Calculated properties

* Mg4ZnIn5 (space group P-1), neutral Mg interstitial, 30-atom cell, from the pure elements: DFT-HSE06 (remark: doubtful: it includes the strain energy of another functional's geometry) defect formation enthalpy ΔHf 0.75 eV
* Ac2PH2Br (space group P-3m1), neutral Ac vacancy, 24-atom cell, from the pure elements: DFT-r2SCAN defect formation enthalpy ΔHf 7.61 eV
* InGa2P3 (space group Pm, no. 6), point defect As_P (site 6 of 6), 1-in-12 replacement: r²SCAN+D4+SOC substitution energy 0.16 eV
* Zr3S (space group Cmcm, no. 63): mBEEF (remark: doubtful: it includes the strain energy of another functional's geometry) formation energy from the elements -0.85 eV per atom